Simulation summary

## Hf2TaZr3GaBi2 (Amm2, #38)
SCAN results
D(E) averaged from about 0.4 eV below to about 0.4 eV above EF: 0.595 states/eV per atom

## Co5Pt3Pd2 (P4/mmm, #123)
SOGGA11 results
D(E) averaged from about 0.4 eV below to about 0.4 eV above EF: 1.273 states/eV per atom
spin polarization near the Fermi level: -60.84 %
maximum local spin moment: 1.862 Bohr magnetons

## Ba2PdZn3Ga4 (P-4m2, #115), neutral gallium-site vacancy (VGa) (site 1 of 3), 30 atoms per supercell
HSE03 results
D(E) averaged from about 0.4 eV below to about 0.4 eV above EF: 0.424 states/eV per atom

## D03 Fe3Ga (Fm-3m), Bi substituting for Ga, 1 in 8
DFT-PBEsol results
D(E) averaged from about 0.4 eV below to about 0.4 eV above EF: 0.939 states/eV per atom
spin polarization near the Fermi level: -25.80 %
net spin magnetic moment per cell: 46.59 Bohr magnetons
maximum local spin moment: 2.486 Bohr magnetons

## Mg5Rh4In (P4/mmm, #123), neutral indium-site vacancy (VIn), 40 atoms per supercell
DFT-PBEsol results
D(E) averaged from about 0.4 eV below to about 0.4 eV above EF: 0.597 states/eV per atom

## Ru2B3 (P6_3/mmc, #194)
vdW-DF3-opt2 results
D(E) averaged from about 0.4 eV below to about 0.4 eV above EF: 0.211 states/eV per atom

## MgPt2Al (I4/mmm)
DFT-r2SCAN results
D(E) averaged from about 0.4 eV below to about 0.4 eV above EF: 0.275 states/eV per atom

## In4Ga3AlSe8 (P-42m, #111), neutral indium-site vacancy (VIn), 32 atoms per supercell
DFT-HSE06 results
remark: doubtful: a reported test of magnetic order or of stability may not show what is said of it
D(E) averaged from about 0.4 eV below to about 0.4 eV above EF: 0.196 states/eV per atom

## HfNi4Au (F-43m, #216), palladium at the nickel position (PdNi), 1/16 substitution
DFT-PBEsol results
D(E) averaged from about 0.4 eV below to about 0.4 eV above EF: 0.734 states/eV per atom

## V15Mn (Cmmm, #65), tantalum at the vanadium position (Ta_{V}) (site 1 of 7), 1/30 substitution
DFT-PBEsol results
D(E) averaged from about 0.4 eV below to about 0.4 eV above EF: 1.450 states/eV per atom

## TaNb2CN2 (P3m1, #156), neutral carbon-site vacancy (VC) (site 1 of 2), 48 atoms per supercell
optB88-vdW results
D(E) averaged from about 0.4 eV below to about 0.4 eV above EF: 0.339 states/eV per atom

## OsO2BrCl (Fmm2, #42)
MS-PBEl results
remark: doubtful: the average over energy may be far from the value at the Fermi level itself, and can even change the other way
D(E) averaged from about 0.4 eV below to about 0.4 eV above EF: 0.650 states/eV per atom